First-principles data

Within r2SCAN meta-GGA, a vacancy on the Ga site near the interface of Al$_2$O$_3$ and In$_{0.5}$Ga$_{0.5}$As (110) (depth 1.0 Å into In$_{0.5}$Ga$_{0.5}$As from interface 1 (top In$_{0.5}$Ga$_{0.5}$As(110)/Al$_2$O$_3$ interface), bonded to 3 As and 1 O) (remark: one site in one model; shallow levels aren't counted; the defect moves or rebonds away from this site; includes a wider rearrangement of the stack) is found to have a lowest-energy charge state with the Fermi level at the In$_{0.5}$Ga$_{0.5}$As valence band edge of 1 e and a stable charge state at the CBM of In$_{0.5}$Ga$_{0.5}$As of -1 e.